At the DFT (r2SCAN) level, ZrTa3Co2 (space group Fmm2) shows a number of electrons in occupied 4d states per Zr atom of 3.2, a zirconium 4d band centre (filled states only, Fermi level at zero) of -2.15 eV, a number of electrons in occupied 5d states per Ta atom of 4.0, a tantalum 5d band centre (filled states only, Fermi level at zero) of -2.10 eV, a number of electrons in occupied 3d states per Co atom of 7.9 and a cobalt 3d band centre (filled states only, Fermi level at zero) of -2.09 eV. According to r2SCAN+rVV10, triclinic C<sub>15</sub>H<sub>16</sub>O<sub>2</sub>S (space group P-1) has an electron density-of-states effective mass of 4.8 m0, an effective density of states for electrons at room temperature of 2.7e+20 per cm³, a gap to the next-higher conduction band of 0.08 eV, a m<sub>h</sub> of 20 m0, a hole density-of-states effective mass of 9.4 m0 and a VB effective density of states at room temperature of 7.3e+20 per cm³. According to r2SCAN+U, triclinic CuCo<sub>2</sub>(AsO<sub>4</sub>)<sub>2</sub> (space group P-1) has a magnetization M of 0.00 μB per atom. At the DFT (r2SCAN) level, the 193Ir Mössbauer spectrum of orthorhombic Sc<sub>5</sub>Ir<sub>6</sub>Al (space group Immm) shows a site-averaged isomer shift δ<sub>IS</sub> (rel. to Ir metal) of 0.71 mm/s. According to DFT (r2SCAN), hexagonal CaZr<sub>3</sub>N<sub>4</sub> (space group P6<sub>3</sub>/mmc) has a plasma frequency ω<sub>p</sub> of 4.37 eV, a √⟨v_F²⟩ of 6.46 ×10⁵ m/s, a ρ·λ of 17.3 ×10⁻¹⁶ Ω m², a minimum plasma frequency of 3.42 eV, a maximum Drude plasma frequency of 4.78 eV and a figure of merit ρλ along the optimal transport axis of 14.6 ×10⁻¹⁶ Ω m². According to DFT (r2SCAN), tetragonal Sc<sub>3</sub>Rh<sub>2</sub>Sn (space group P4/mmm) has a scandium 3d density of states at the Fermi energy per eV per scandium atom of 0.48, a rhodium 4d density of states at the Fermi energy per eV per rhodium atom of 0.14, a tin 5s density of states at the Fermi energy per eV per tin atom of 0.031 and a tin 5p density of states at the Fermi energy per eV per tin atom of 0.21. At the hybrid DFT (HSE06) level, Na2Cu(CO3)(PO4) (space group P21/m) shows a theoretical min. direct gap of 2.32 eV. According to r2SCAN+rVV10, triclinic C<sub>36</sub>H<sub>34</sub>CoN<sub>2</sub>O<sub>6</sub> (space group P-1) has a number of electrons in occupied 2p states per N atom of 2.9, a VBM-referenced center of mass of the occupied N 2p partial DOS of -5.72 eV, a number of electrons in occupied 1s states per H atom of 0.7, a VBM-referenced center of mass of the occupied H 1s partial DOS of -6.64 eV, a number of electrons in occupied 3d states per Co atom of 7.2 and a VBM-referenced center of mass of the occupied Co 3d partial DOS of -1.85 eV. At the DFT (r2SCAN) level, trigonal ScNb<sub>3</sub>In<sub>2</sub>C<sub>2</sub> (space group P3m1) shows a colour parameter L* of 77, a CIELAB red-green coordinate a* of 0.00, a colour coordinate b* of 2 and a chroma (C*<sub>ab</sub>) of 2. At the DFT (r2SCAN) level, tetragonal CaAu<sub>2</sub>Ge<sub>2</sub> (space group I4/mmm) shows a colour parameter L* of 79, a CIELAB red-green coordinate a* of 4, a colour coordinate b* of 12 and a chroma (C*<sub>ab</sub>) of 13. According to r2SCAN+U+rVV10, tetragonal Sr<sub>2</sub>CrO<sub>3</sub>Br (space group P4/nmm) has a modulus of the bromine nuclear quadrupole coupling e²Qq/h of 32.7 MHz and a highest zero-field quadrupole resonance frequency of the Br nuclei of 16.4 MHz. At the r2SCAN+rVV10 level, triclinic C<sub>10</sub>H<sub>8</sub>N<sub>2</sub>OS<sub>2</sub> (space group P-1) shows a nearest-neighbour C–H distance of 1.08 Å, a nearest-neighbour C–O distance of 1.23 Å, a shortest N–N distance of 1.27 Å, a nearest-neighbour C–N distance of 1.36 Å, a shortest C–C distance of 1.39 Å and a nearest-neighbour C–S distance of 1.69 Å. At the DFT (r2SCAN) level, trigonal SrMg<sub>2</sub>InSn<sub>2</sub> (space group P-3m1) shows a DOS at the Fermi level (SOC included) of 0.42 per eV per atom. According to DFT (r2SCAN), LiCeOSe (space group P4/nmm) has a modulus of the oxygen nuclear quadrupole coupling e²Qq/h of 0.314 MHz, a highest zero-field quadrupole resonance frequency of the O nuclei of 0.085 MHz, a zz component of the Se electric-field-gradient tensor in its principal axis system of -0.98 ×10²¹ V/m² and a Se-site field-gradient asymmetry parameter of 0.89. According to DFT (r2SCAN), Ba3Au (space group P4/mmm) has an unscreened Drude ħω_p of 2.78 eV, a smallest principal Drude plasma energy ħω_p of 2.52 eV, an energy of the lowest-lying plasmon of 7.91 eV, a plasmonic quality factor −ε<sub>1</sub>/ε<sub>2</sub> at 633 nm of 0.44, a fraction of incident sunlight absorbed by an opaque specimen of 46 % and a daylight transmission at 10 nm thickness of 48 %. At the r2SCAN+rVV10 level, Ba3Pt2Sb3 (space group Cmcm) shows a number of electrons in occupied 5p states per Sb atom of 4.1 and an antimony 5p band centre (filled states only, Fermi level at zero) of -2.59 eV. At the DFT (r2SCAN) level, orthorhombic Zr<sub>2</sub>Au<sub>3</sub>Al<sub>4</sub> (space group Cmce) shows a mean Bader charge on zirconium atoms of 1.33 e, a mean Bader charge on gold atoms of -2.60 e and a mean Bader charge on aluminum atoms of 1.29 e. At the DFT (r2SCAN) level, rhombohedral TlPb<sub>4</sub>Sb<sub>3</sub>O<sub>13</sub> (space group R3m) shows a mean Bader charge on thallium atoms of 1.70 e, a mean Bader charge on lead atoms of 1.39 e, a mean Bader charge on antimony atoms of 3.09 e and a mean Bader charge on oxygen atoms of -1.27 e. According to DFT (r2SCAN), tetragonal Sc<sub>5</sub>Co<sub>4</sub>In (space group P4/mmm) has a magnetic moment at the In site of 0.04 μ_B. According to DFT (r2SCAN), cubic TiTcCoGe (space group F-43m) has a heat of formation of -0.45 eV atom⁻¹. According to DFT (r2SCAN), tetragonal TaNbW<sub>6</sub> (space group P4/mmm) has an elastic stiffness C11 of 449 GPa, an elastic stiffness C12 of 226 GPa, an elastic stiffness C13 of 185 GPa, an elastic stiffness C33 of 492 GPa, an elastic stiffness C44 of 113 GPa and an elastic stiffness C66 of 152 GPa. According to r2SCAN+rVV10, tetragonal Ca<sub>4</sub>Ni<sub>3</sub>Bi<sub>8</sub> (space group P-4m2) has an optical reflectivity R at 450 nm of 46 %, an optical reflectivity R at 550 nm of 56 %, an optical reflectivity R at 633 nm of 67 % and an optical reflectivity R at 650 nm of 67 %. According to DFT (r2SCAN), La5Sn2As (space group I4/mcm) has a number of electrons in occupied 5d states per La atom of 2.2, a lanthanum 5d band centre (filled states only, Fermi level at zero) of -1.59 eV, a number of electrons in occupied 4f states per La atom of 0.1, a lanthanum 4f band centre (filled states only, Fermi level at zero) of -1.30 eV, a number of electrons in occupied 5s states per Sn atom of 1.3 and a tin 5s band centre (filled states only, Fermi level at zero) of -7.23 eV. According to r2SCAN+rVV10, monoclinic Ta<sub>2</sub>MoSe<sub>6</sub> (space group C2/m) has an interband imaginary permittivity ε″ at 0.5 eV of 25, an interband imaginary permittivity ε″ at 0.75 eV of 10, an interband imaginary permittivity ε″ at 1 eV of 8.5, an interband imaginary permittivity ε″ at 1.25 eV of 5.3, an interband imaginary permittivity ε″ at 1.5 eV of 5.6 and an interband imaginary permittivity ε″ at 2 eV of 7.9.